SiH3OH_ads → SiH2OH_ads + H_ads on silicon-terminated Mo5Si3(110) was studied in harmonic transition-state theory on RPBE//rev-vdW-DF2 (remark: only an estimate, as no saddle converged), where its log10 kf(200 °C) in s⁻¹ equals 9.6, its log10 kf(300 °C) in s⁻¹ equals 10.2, its log10 kf(400 °C) in s⁻¹ equals 10.6, its log10 kb (s⁻¹ per site, unit coverages) at 300 °C equals 4.5 and its log10 of the fraction of gas-phase collisions with the surface that lead to reaction at 300 °C equals -1.1.

Within optB88-vdW//r²SCAN+rVV10, the reaction O-H* + Ru(tmm)(CO)3 → O-Ru(CO)3(tmm·H)* (Ru(tmm)(CO)3 = tricarbonyl(trimethylenemethane)ruthenium) at a full inhibitor layer of butylphosphonic acid (bound by BuPO3H2 + OH* → PC4H10O3* + H2O; 3.3 per nm²), less one molecule per cell, on amorphous HfO2 with 6.7 OH per nm² (1.19 nm² cell) (remark: not checked against measurements; a product has no bond to the surface, and might desorb; one patch of a glass that a learned potential made) is found to have a reaction energy from the separated reactants to the adsorbed products of -0.76 eV.

A C atom (bonded to 3 C and S) of gaseous tert-butanethiol (tBuSH) (isolated molecule) was studied in r²SCAN on r²SCAN+rVV10 geometries, where its ground-state Bader charge of C equals -0.01 e and its Q_Bader of C (final state, incl. core-hole charge) equals -0.99 e.

Within harmonic transition-state theory on optB88-vdW//rev-vdW-DF2, the formation of N(CH3)2* and SiI2* from SiI2N(CH3)2* on (10-11)-oriented hexagonal MoSi2 with a terminating Si layer (remark: the same calculation in rev-vdW-DF2 missed its lab check on barriers; the barrier may be too low, as DFT didn't follow the whole path) is found to have a log10 kf(200 °C) in s⁻¹ of 9.9, a log10 kf(300 °C) in s⁻¹ of 10.4 and a log10 kf(400 °C) in s⁻¹ of 10.9.

NiPdSi in P-62m (at the r2SCAN equilibrium geometry) was studied in DFT (r2SCAN), where its specific Sharvin conductance, (0001) plane equals 0.448 ×10¹⁵ S/m², its specific Sharvin conductance, (10-10) plane equals 0.359 ×10¹⁵ S/m², its specific Sharvin conductance, (11-20) plane equals 0.366 ×10¹⁵ S/m² and its specific Sharvin conductance, (10-11) plane equals 0.416 ×10¹⁵ S/m².

An N atom (bonded to N, and to 3 Mo of the surface) of intact adsorbed N2O on bare Mo(110) (coverage 0.89 per nm²) was studied in PBEsol ΔSCF on r²SCAN+rVV10 geometries (remark: not checked against measurements; at best metastable, as a reacted form is lower), where its N 1s core-level shift vs. N-bonded N in gaseous N2O (adsorbate-free surface work function added to the binding energy) equals -5.58 eV.

CH3OH* → CH2OH* + H* on Co/Si-terminated CoSi(100) was studied in r²SCAN+rVV10//rev-vdW-DF2 (remark: the same calculation in rev-vdW-DF2 missed its lab check; the slab's lower magnetic state isn't used), where its activation energy (Ea) relative to the adsorbed reactant state equals 1.05 eV and its TS energy vs. gas-phase reactant equals 0.05 eV.

Ni(CH2CHCH2)2 on δ-Ni2Si(100), Ni-terminated, in the b < a < c axis setting was studied in r²SCAN+rVV10//rev-vdW-DF2 (remark: the same calculation in rev-vdW-DF2 missed its lab check), where its adsorption energy E_ads (negative = bound) equals -3.20 eV and its formation energy referenced to solid Ni and gas-phase CH4 and H2 equals 4.87 eV.

Within transition-state theory with Eckart tunneling on PBE0-D3(BJ)//ωB97X-D3(BJ), the formation of PtF5 and CH3F from PtF6 and CH3 via gas-phase abstraction (remark: not checked against measurements; spin-contaminated; part of the path wasn't followed, so the barrier may be higher; overstated, as the saddle lies below the reactants; the pair may be trapped as a complex; strong spin-orbit coupling is left out) is found to have a decadic logarithm of the reaction rate constant in cm³ per molecule per second at 100 °C in the high-pressure limit of -9.2, a decadic logarithm of the reaction rate constant in cm³ per molecule per second at 200 °C in the high-pressure limit of -9.2, a decadic logarithm of the reaction rate constant in cm³ per molecule per second at 300 °C in the high-pressure limit of -9.1 and a decadic logarithm of the reaction rate constant in cm³ per molecule per second at 400 °C in the high-pressure limit of -9.1.

I-atom loss on electron ionization of gaseous HfI2 (products: HfI⁺ + I + 2 e⁻) was studied in PBE0-D3(BJ)//ωB97X-D3(BJ) (remark: not checked against measurements; includes a large, rough spin-orbit shift), where its thermochemical threshold Eth(0 K) equals 10.60 eV.

Within r²SCAN+rVV10 with PBEsol's Born charges and ε∞, rutile TiO2 with 2 Al for Ti and 1 O vacancy in 16 formula units (lowest arrangement found, (100) film clamped to the lattice of RuO2, space group P1, the ideal rutile cell's axes, single domain at 0 K and fixed strain) (remark: this method missed its lab check; the rutile cell can't hold a distortion that may lower it; the cell is polar, so this may be a frozen ferroelectric's response; undoped rutile TiO2 comes out much too soft) is found to have a lowest eigenvalue of ε(0) of 56.9, an intermediate principal component of the diagonalized static dielectric tensor of 78.1 and a largest principal static dielectric constant of 89.2.

the gas-phase reaction ZnCl(NSi2H6) → ZnCl + NSi2H6 (NSi2H6: disilylamido) was studied in a collision-limit estimate on CCSD(T)//PBE0-D3(BJ) (remark: not checked against measurements), where its upper bound on log10(k∞/s⁻¹) at 200 °C equals -25.3, its upper bound on log10(k∞/s⁻¹) at 300 °C equals -17.6 and its upper bound on log10(k∞/s⁻¹) at 400 °C equals -12.2.

An O atom (in C2F3O2; bonded to C, and to Zn of the surface; one of 2 alike) of the adsorbed product of the step OH* + CF3COOH → O2CCF3* + H2O on hydroxylated wurtzite ZnO(0001) surface with 5.6 OH per nm² in bridge sites (0.92 nm⁻² coverage) was studied in r²SCAN ΔSCF on r²SCAN+rVV10 geometries (remark: not checked against measurements; the slab has an unscreened polarization field; the product may have lower forms), where its O 1s core-level shift (CLS) from the line of O bound to C in gas-phase CF3COOH equals -3.75 eV, its initial-state term of ΔEB(O 1s) relative to O attached to C in CF3COOH gas equals -1.78 eV and its screening contribution to the O 1s binding energy shift with respect to O bound to C in gaseous CF3COOH equals -1.97 eV.

Within rev-vdW-DF2, the reaction 3 IrCp(CO)2(g) + 5 SiH4(g) → Ir3Si5(s) + 3 CpH(g) + 6 CO(g) + 17/2 H2(g) (remark: this method missed its lab check, putting depositions too far uphill) is found to have an electronic energy of reaction of -2.30 eV, a Gibbs free energy of reaction at 200 °C and 1 bar partial pressure of each gas of -8.17 eV, a Gibbs free energy of reaction at 300 °C and 1 bar partial pressure of each gas of -9.30 eV and a Gibbs free energy of reaction at 400 °C and 1 bar partial pressure of each gas of -10.44 eV.

an adlayer of atomic F on Si/Ti-terminated Ti5Si3(0001) (1.44 nm² cell) was studied in optB88-vdW//rev-vdW-DF2 (remark: not checked against measurements; the surface itself rearranges; at best metastable in rev-vdW-DF2; its magnetic state may differ from rev-vdW-DF2's; the program warned about an electronic state; may be far too high, as forms that rebuild the surface were set aside), where its average formation energy per adsorbed species at 18.1 per square nanometre, relative to F2 in the gas phase equals -3.77 eV.

An In atom (bonded to 5 O; 2.99 Å from the defect) at an O vacancy holding one H (charge +1; as H on metal; the missing O was bonded to 4 In; nearest metals In at 2.1 Å, In at 2.2 Å, In at 2.6 Å, In at 3.0 Å and In at 3.5 Å) in amorphous In-Zn mixed oxide with a molar In-to-Zn ratio of 2:1 was studied in HSE06 on r²SCAN geometries (remark: such values missed their lab check, which had only other elements; a learned potential made the glass), where its nuclear quadrupole interaction constant C_Q(¹¹⁵In) equals -282 MHz.

Within rev-vdW-DF2, freestanding monolayer h-BN with Pb substituted at the B site (remark: depends on the cell's size; a lower bound, as the guest's own compounds aren't counted; not checked against measurements) is found to have a formation energy of the neutral defect under B-rich conditions, with μ_Pb referenced to fcc Pb of 6.66 eV and a formation energy of the neutral defect under N-rich conditions, with μ_Pb referenced to fcc Pb of 4.11 eV.

A surface Zr atom (bonded to 6 O, and to O of the adsorbate; 1.6 Å below the adsorbate-free surface's top heavy atom) beside the adsorbed product of the step OH* + MeSO3H → O3SMe* + H2O on hydroxylated (-111) surface of monoclinic ZrO2 with 4.5 bridging OH groups per nm² (0.75 nm⁻² coverage) was studied in PBEsol ΔSCF on r²SCAN+rVV10 geometries (remark: its lab check passed, but had no case like this; its calibration, in a metal, may not carry over; the product may have lower forms; less sure for a transition metal in a compound), where its EB(Zr 3d5/2) (adsorbate-free surface E_vac = 0, calibrated to one experimental line) equals 185.55 eV.

Within rev-vdW-DF2 on r²SCAN+rVV10 geometries, single Ti atom on S-deficient freestanding monolayer 1T-TiS2, with a closest pair of S atoms removed from the top and bottom surfaces (remark: not checked against measurements; the empty opening is metastable) is found to have an out-of-plane migration barrier through the layer, starting at the deepest site of 0.97 eV.

An O atom (bonded to 1 In, 1 Ga and 1 Zn; 3.23 Å from the defect) at interstitial H (charge -1; as H on metal; nearest metals In at 1.8 Å, In at 2.3 Å, In at 2.4 Å, Zn at 2.7 Å and In at 3.4 Å) in amorphous In-Ga-Zn oxide (In:Ga:Zn = 5:1:3) was studied in DFT (r2SCAN) (remark: not checked against measurements; a learned potential made the glass; usually not the lowest form at this charge; includes a lasting rearrangement of the glass; without the cell's charged background, about 0.2 eV higher per unit of positive charge; with the core hole its sign may differ), where its initial-state oxygen 1s core-electron binding energy minus its mean value in the film without defects equals -0.15 eV and its O 1s binding energy shift in the initial-state approximation, relative to the same atom without the defect equals -0.02 eV.

Within LAK on r²SCAN geometries, SnO2 (P42/mnm) with a substitutional chlorine concentration of 1.7×10²¹ cm⁻³ (3.12% of the oxygen positions) (host at its undoped r2SCAN lattice constants, regularly spaced neutral dopants with local mm2 symmetry, without spin-orbit effects) (remark: the same calculation in HSE06 missed its lab check; another form is close in energy, and other methods may prefer it) is found to have an absorption-edge blueshift of the pristine host in the rigid-band approximation (RBA) at equivalent electron doping of 1.776 eV, an electron optical mass (pristine host, rigid-band model, same carrier concentration) of 0.454 m_0 and an unscreened plasma energy of the undoped host in the rigid-band approximation at the same electron concentration of 2.29 eV.

Within LAK on r²SCAN geometries, a Zn atom (bonded to 4 O; to 5 O without the defect; 3.00 Å from the defect) at an O vacancy holding one H (charge -1; as H on metal; the missing O was bonded to 1 In, 1 Ga and 1 Zn; nearest metals Ga at 1.8 Å, Zn at 2.0 Å, In at 2.5 Å, Zn at 3.0 Å and Zn at 3.3 Å) in amorphous In-Ga-Zn-O (In:Ga:Zn = 2:1:2) (remark: such values missed their lab check; a learned potential made the glass; it may ionize in a larger cell; metals trap two of the electrons, and in HSE06 such forms are almost never as stable as charge +1; includes a lasting rearrangement of the glass; the sign means little, as η is near 1) is found to have an electric quadrupole interaction constant C_Q(⁶⁷Zn) of -29.8 MHz.

Within HSE06 ΔSCF on r²SCAN+rVV10 geometries, a surface Si atom (bonded to 3 Si, and to In of the adsorbate; 1.2 Å below the adsorbate-free surface's top heavy atom; one of 2 alike) beside reacted InMe3 (split into CH3In (on Si) and 2 × CH3 (on Si)) on (2×1)-reconstructed Si(100) surface with each dimer atom capped by one H (0.85 nm⁻² coverage) (remark: its lab check passed, but had no case like this; other products may be lower) is found to have an EB(Si 2p3/2) (adsorbate-free surface E_vac = 0, calibrated to one experimental line) of 103.72 eV and a Si 2p3/2 CLS relative to the substrate component of -0.19 eV.

Within r²SCAN with HSE06 band edges, Al on Ta's site in Ta3N5 in Cmcm (on the 8f site with 6 N neighbours at a mean 2.09 Å, with the pure elements as reservoirs) (remark: not checked against measurements) is found to have a formation energy (EF = Eg/2) of 2.68 eV and a most stable charge state with the Fermi level at midgap of -2 e.

Within harmonic transition-state theory on RPBE//rev-vdW-DF2, the reaction HCl* + O* → OH* + Cl* on Si-terminated C54-TiSi2(111) (remark: a lower minimum lies just before the saddle) is found to have a log10 of the forward rate coefficient in s⁻¹ per surface site at 200 °C, for unit coverages of the reactants of 10.7, a log10 of the forward rate coefficient in s⁻¹ per surface site at 300 °C, for unit coverages of the reactants of 10.8 and a log10 of the forward rate coefficient in s⁻¹ per surface site at 400 °C, for unit coverages of the reactants of 10.9.

Within r²SCAN+rVV10, Ce-doped polar orthorhombic HfO2 (Pca2₁) with Ce on 6.25% of cation sites (fully relaxed, single Hf30Ce2O64 SQS) is found to have a volume per cation of 33.61 Å^3 and an average anion off-centering along the polar direction, relative to the fluorite sites of 0.280 Å.

Within DFT (r2SCAN), an O atom (bonded to 3 In; to 2 In and 1 Zn without the defect; 2.23 Å from the defect) at an O vacancy holding one H (charge +1; as H on metal; the missing O was bonded to 3 In; nearest metals In at 2.0 Å, In at 2.1 Å, In at 2.3 Å, Zn at 3.1 Å and In at 3.1 Å) in amorphous InGaZnO4 (remark: not checked against measurements; a learned potential made the glass; without the cell's charged background, about 0.2 eV higher per unit of positive charge; with the core hole its sign may differ) is found to have an initial-state oxygen 1s core-electron binding energy minus its mean value in the film without defects of -0.68 eV and an O 1s binding energy shift in the initial-state approximation, relative to the same atom without the defect of 0.26 eV.

HfO2 in the orthorhombic Pbcn structure with 6.25% Si substitution on the cation sublattice (in-plane lattice fixed to the polar phase's (001) plane at -1% biaxial strain, most stable orientation of this phase, one Hf30Si2O64 special quasirandom structure) was studied in r²SCAN+rVV10, where its average Bader charge of Si equals 3.30 e, its average Bader charge of Hf equals 2.74 e and its average Bader charge of O equals -1.39 e.

Within r²SCAN+rVV10, the band of the antisymmetric N-H stretch of weakly hydrogen-bonded NH2 bonded to Si (8 modes per cell) on α-cristobalite SiO2(101) with a surface NH2 density of 4.9 nm⁻² (cell area 1.6 nm²) (remark: such values missed their lab check in r2SCAN+rVV10; one of several forms of this termination) is found to have a mean harmonic wavenumber weighted by IR intensity of 3597 cm⁻¹ and a harmonic vibrational frequency upon H-to-D isotopic substitution of 2645 cm⁻¹.

the electron-induced dipolar dissociation of gaseous IrHF into H⁻ and IrF⁺ was studied in B2GP-PLYP-D3(BJ)//ωB97X-D3(BJ) (remark: not checked against measurements; a ground state's spin is unsure), where its thermochemical threshold Eth(0 K) equals 11.74 eV.

Within scalar-relativistic r²SCAN, a pair of neutral Ar and La atoms in vacuum (lowest electronic state found, unrestricted calculation) is found to have a Nα − Nβ at R = 1.4 Å of 3, a Nα − Nβ at R = 1.5 Å of 1, a Nα − Nβ at R = 1.6 Å of 1, a Nα − Nβ at R = 1.8 Å of 1, a Nα − Nβ at R = 2 Å of 1 and a Nα − Nβ at R = 3 Å of 3.

wurtzite ZnO containing 25 at.% beryllium relative to total cations ((0001) film, equibiaxial strain +1%, one SQS realization, cell contents Zn36Be12O48) was studied in DFT (r2SCAN) (remark: the same calculation in HSE06 missed its lab check), where its theoretical electronic band gap (counting any defect levels) equals 2.12 eV.